Computed values

N$_{2}$* → 2 N* on NH-precovered Ru(0001) (5.9 NH/nm²), 1.02 nm² cell / r²SCAN+rVV10//rev-vdW-DF2 (remark: the same calculation in rev-vdW-DF2 missed its lab check on clean surfaces' barriers; the barrier may be too high, as the path starts above the reactants' lowest state) / reaction barrier measured from the adsorbed reactant: 2.10 eV / activation energy of the reverse reaction from the separately adsorbed products: 2.73 eV / apparent activation barrier, referenced to the gas-phase reactant: 1.16 eV / change in apparent activation energy relative to the clean surface, both measured from the gas phase: 0.55 eV
surface reaction MoO((CH$_{3}$)$_{3}$CN)(ads) → Mo((CH$_{3}$)$_{3}$CN)(ads) + O(ads) on Mo(110) / r²SCAN+rVV10//rev-vdW-DF2 (remark: the same calculation in rev-vdW-DF2 missed its lab check; a ligand is bound by another atom than usual; the saddle has no imaginary mode on a rigid slab; the barrier may be too low, as DFT didn't follow the whole path; an earlier saddle may be higher) / reaction barrier measured from the adsorbed reactant: 0.48 eV
breakdown of CCHCHC already adsorbed on iridium (111) into CHCHC* and adsorbed C / RPBE//rev-vdW-DF2 / reaction barrier measured from the adsorbed reactant: 1.69 eV
reaction Rh(CH2CHCHCH2)(Cp)* → Rh(Cp)* + CH2CHCHCH2* on Rh(111) / r²SCAN+rVV10//rev-vdW-DF2 (remark: the same calculation in rev-vdW-DF2 missed its lab check; DFT didn't follow the whole path; the slab's lower magnetic state isn't used) / reaction barrier measured from the adsorbed reactant: 0.70 eV / apparent activation barrier, referenced to the gas-phase reactant: -2.59 eV